Ga2 Mg1 Se2 Te2 (space group #1)
functional: PET-OMat-S (machine-learned potential)
remark: without LO-TO splitting
highest optical phonon frequency at Γ: 265 1/cm

Na6 O1 Te2 (space group #164)
functional: PET-OMat-S (machine-learned potential)
remark: without LO-TO splitting
highest optical phonon frequency at Γ: 353 1/cm

Al2 Ca1 Ge2 O8 (space group #147)
functional: PET-OMat-S (machine-learned potential)
remark: without LO-TO splitting
highest optical phonon frequency at Γ: 1037 1/cm

Be2Zn3S5 (beryllium zinc sulfide) (space group #160)
functional: PET-MAD-S 1.6 (machine-learned potential)
remark: without LO-TO splitting
highest optical phonon frequency at Γ: 631 1/cm

Co1 Ge1 Si1 (space group #216)
functional: LDA
remark: without LO-TO splitting
highest optical phonon frequency at Γ: 304 1/cm

Cu2HgPbSe4 (copper mercury lead selenide) (space group #121)
functional: PET-OMat-S (machine-learned potential)
remark: without LO-TO splitting
highest optical phonon frequency at Γ: 180 1/cm

Ba-Ca-Mg compound BaCaMg (space group #107)
functional: WC
remark: doubtful: it relaxed to a cell whose proportions differ from the given one's by over 8%; without LO-TO splitting
highest optical phonon frequency at Γ: 186 1/cm

Zr3Pd4Sb4 (zirconium palladium antimonide) (space group #121)
functional: PET-OMAD-S (machine-learned potential)
remark: without LO-TO splitting
highest optical phonon frequency at Γ: 217 1/cm